crystal & space group & functional & remark & volume [Å3/atom] \\
\hline
MoVS3Se & P3m1 & LDA & doubtful & 16.8 \\
tetragonal NbMoN & P4/nmm, tetragonal & rVV10 & - & 13.0 \\
orthorhombic AuF$_2$ & Cmce, orthorhombic & vdW-DF2 & - & 16.9 \\
tetragonal AuGaS$_2$ & P4$_2$/m, tetragonal & PBEsol+D3(BJ) & doubtful: it relaxed to a cell whose proportions differ from the given one's by over 8% & 23.7 \\